M06-SX predicts that YS2 (yttrium disulfide) (P-1) has a computed band-gap energy of 3.16 eV. HSE06 hybrid DFT predicts that Ga2Ir4SrGe4(001) surface (I-42m) (8.9 Å thick layer) has a computed band-gap energy of 0.00 eV. DFT (PBEsol) predicts that SrCuZn2Ga (Imm2) has a computed band-gap energy of 0.00 eV. r2SCAN+SOC gives ordered Sn0.25Si0.25Ge0.5(10-10) surface (P-3m1) (slab thickness 3.6 Å, H-passivated) a computed band-gap energy of 1.42 eV. DFT (PBEsol) gives Cu4Ni4Pt(100) surface (I4/mmm) (7.6 Å thick layer) a computed band-gap energy of 0.00 eV. HISS+SOC predicts that ZrTl4Te4(110) surface (C2/m) (8.1 Å thick layer) has a computed band-gap energy of 1.53 eV. HISS predicts that Cd2Rb2OSe2(010) surface (C2/m) (6.4 Å thick layer) has a computed band-gap energy of 2.78 eV. rMS-RPBEl predicts that CsCl-type CdLu (Pm-3m) has a computed band-gap energy of 0.00 eV.